Calculated properties

In the lab, MoS2 (P63/mmc) shows an electron affinity of 4 eV. Within PBE+D3(BJ), a free-standing 2D crystal of 3R-MoS2 (2 layers) (remark: doubtful) is found to have an electron affinity χ of 4.19 eV.

Within r2SCAN+rVV10, vanadium substituting for W in trigonal WSnS2Se2 (P3m1) (1 in 4) is found to have a density of states N(E) averaged over approximately E_F ± 0.4 eV of 0.199 states/eV per atom.

Within PBEsol, the (11-20) surface of trigonal In2AlP2As (P3m1) (4.1 Å film) is found to have an electron affinity χ of 3.72 eV.

Neutral Te_Se in a sheet of Al2TeSe (36-atom cell) was studied in HSE06@PBE (remark: doubtful), where its ionization energy equals 5.53 eV.

Within PBEsol, N_C in tetragonal SnSiC2 (P-4m2) (25% N) is found to have a unit-cell edge length a of 3.260 Å, a c lattice constant of 4.808 Å, an avg. dopant–NN distance (4 neighbors) of 2.050 Å and a volumetric strain based on volume per atom of -0.862 %.

Within PBEsol, the (110) surface of L10 FeNi (5.2 Å film) is found to have an avg. NN distance r_NN of 2.448 Å, a slab thickness between the outermost nuclei of 3.482 Å and a closest atom–atom distance of 2.434 Å.

Experiment gives Al2O3 (phase not stated) an electron affinity of 1.92 eV. Within r2SCAN+D4, the (0001) surface of sapphire (Al2O3) (8.7 Å film) is found to have an electron affinity χ of 1.36 eV.

trigonal Al7InN8 (P3m1) was studied in PET-OMat-S (machine-learned potential), where its formation energy from the elements equals -1.24 eV per atom.

The (010) surface of Cu2SnS3 (Cc) (11.4 Å film) was studied in LDA, where its electron affinity χ equals 4.91 eV.

Within PBE+D3(BJ), Zn6Ga2AlBN8 (P1) is found to have a formation energy from the elements of -0.29 eV per atom.

When Cu2Sb (P4/nmm) is measured, a = 3.99, c = 6.09 Å (Cu2Sb type) and the density is 8.339 g/cm³. Within PBEsol, Cu2Sb (P4/nmm) is found to have a unit-cell edge length a of 3.960 Å, a c lattice constant of 6.052 Å, a ρ_calc of 8.707 g/cc, an avg. NN distance r_NN of 2.572 Å and a closest atom–atom distance of 2.551 Å.

Within LDA, a free-standing 2D crystal of monoclinic VCrP2Se8 (C2) (1 layer) is found to have a work function φ of 5.15 eV.

The (11-20) surface of hexagonal CdZnPF (P-6m2) (4.0 Å film) was studied in revPBE, where its calculated direct gap E_g,dir equals 2.630 eV.

Within RPBE, a neutral Zr interstitial in ZrPtSi (Pnma) (24-atom cell) is found to have a calculated electronic gap between occupied and empty levels of 0.000 eV.

Within PBE, neutral Cu_i in rhombohedral GaF3 (R-3c) (32-atom cell, F-rich) is found to have an E_f of 3.10 eV.

tetragonal Ti2Ag (I4/mmm) was studied in EAM (force field), where its volume equals 17.9 Å^3/atom.

Within RPBE, a film with its surfaces parallel to the (110) planes of Li (about 10 Å thick) is found to have a work function φ of 3.48 eV.

As measured, CoSi2 (Fm-3m) has a work function of 4.4 eV. Within PBEsol, the (110) surface of fluorite-type CoSi2 (3.8 Å film) is found to have a work function φ of 4.84 eV.

Bi_Pb in rhombohedral PbMgSeTe (R3m) (1 in 7) was studied in LDA, where its calculated widest band gap in the vicinity of the Fermi level equals 0.304 eV and its calculated electronic gap between occupied and empty levels equals 0.000 eV.

Within r2SCAN, orthorhombic Ga3Al2AsSb4 (Imm2) is found to have a harmonic average of the effective mass of holes over crystal directions of 0.121 m0.

Within r2SCAN, the (100) surface of tetragonal GaAl2P3 (I-4m2) (7.7 Å film) is found to have an electron affinity χ of 4.29 eV.

Ag_Zn in rhombohedral ZnSiSb2 (R3m) (1 in 7) was studied in PBE+D3(BJ), where its unit-cell edge length a equals 4.272 Å, its c lattice constant equals 20.96 Å, its avg. dopant–NN distance (4 neighbors) equals 2.637 Å and its volumetric strain based on volume per atom equals 0.614 %.

rhombohedral In2Al5 (R-3m) was studied in MACE-MPA-0 (machine-learned potential), where its compression modulus equals 53 GPa.

Se_As (12-fold site) in orthorhombic K5Sr2As3 (Fmmm) (1 in 9) was studied in PBE, where its unit-cell edge length a equals 7.726 Å, its lattice parameter b equals 7.716 Å, its c lattice constant equals 24.90 Å, its avg. dopant–NN distance (12 neighbors) equals 3.759 Å and its volumetric strain based on volume per atom equals 0.577 %.

Within PBEsol, the (010) surface of monoclinic MgSc2GeO6 (P2_1/c) (5.3 Å film) is found to have an E_surf of 1.36 J/m2.

trigonal Al2InGa3As6 (P31m) was studied in PBEsol, where its ρ_calc equals 4.863 g/cc, its avg. NN distance r_NN equals 2.463 Å, its unit-cell edge length a equals 6.999 Å, its c lattice constant equals 6.661 Å, its mean In–neighbor distance (4 nearest neighbors) equals 2.614 Å and its mean Al–neighbor distance (4 nearest neighbors) equals 2.443 Å.

Within PBE, the (101) surface of tetragonal KInTe2 (I4/mcm) (11.3 Å film) is found to have an avg. NN distance r_NN of 2.978 Å, a slab thickness between the outermost nuclei of 9.832 Å and a closest atom–atom distance of 2.652 Å.

The (010) surface of monoclinic Pt2GeSi (P2_1/m) (7.3 Å film) was studied in LDA, where its work function φ equals 4.87 eV.

Within PBEsol, the (11-20) surface of trigonal ZnSiP2 (P3m1) (3.7 Å film) is found to have an ionization energy of 5.78 eV.

A neutral As-on-Sb antisite in Cu2Mn2AsSb (P4mm) (24-atom cell, from the pure elements) was studied in PBEsol, where its E_f equals -0.66 eV.

A free-standing 2D crystal of rhombohedral In2SeS (R3m) (4 layers) was studied in LDA, where its conduction-band effective mass equals 0.15 m0.

The (11-20) surface of GaAlP2 (R3m) (3.9 Å film) was studied in r2SCAN (remark: doubtful: it includes the strain energy of another functional's geometry), where its E_surf equals 0.76 J/m2.